[HSE06 on r2SCAN geometries (VASP)] C1 Si1 (P63mc), Zr_Si at the (4,4) quadruple Shockley stacking fault (4SSF) on (0001), 4H stacking, Zhdanov numbers ordered toward the Si-polar face, net charge 0, vs. its bulk k site (remark: not checked against measurements): relative defect energy ΔE at a hexagonal (h) site 0.9 Å from the fault mid-plane towards the anion-polar face = 0.241 eV, E_site at d = 1.6 Å from the fault center (cation-face side, cubic layer) = 0.012 eV
[PBEsol on rescaled r2SCAN geometries (VASP)] As1 Ga1 (F-43m), Ti_Ga at the (111) extrinsic stacking fault, q = +1, with respect to the same defect in the bulk on the polar fault's low-energy side (remark: not checked against measurements; uncertain by about 0.005 eV from the potential step across the fault): site energy E_site in cubic (ABC) stacking at a distance of 1.2 Å from the central plane of the fault in the anion-face direction = -0.061 eV, E_site at d = 2.0 Å from the fault center (cation-face side, hexagonal layer) = -0.073 eV, relative defect energy ΔE at a hexagonal (h) site 4.5 Å from the fault mid-plane towards the anion-polar face = -0.081 eV